compound	symmetry	theory	result
NbVF₆	Fm-3m, cubic	HSE06	sizes of the largest moments within atomic spheres (V) 2.22 μB; sizes of the largest moments within atomic spheres (Nb) 0.49 μB
K₃Pr₂YS₆	C2/m, monoclinic	r2SCAN+rVV10	mean Bader charge (K) 0.81 e; mean Bader charge (Pr) 1.97 e; mean Bader charge (Y) 2.04 e; mean Bader charge (S) -1.40 e
Sr₃CoTaO₇	Aea2, orthorhombic	r2SCAN+U	electron density of states mass 1.3 m_e; effective density of conduction states at 300 K 3.7e+19 per cm³; distance to the next conduction band of its spin 0.11 eV; hole mass 0.93 m_e; hole density of states mass 2.4 m_e; effective density of valence states at 300 K 9.2e+19 per cm³
Cr₃CoB₃	Cmcm, orthorhombic	r2SCAN	largest spin moment within a sphere 1.22 μB